{"formula": "rhombohedral Al1 In5 Sb6", "sg": "R3, No. 146", "xc": "DFT (PBEsol)", "lowest optical phonon at the zone centre (negative if imaginary) [cm⁻¹]": 29.86}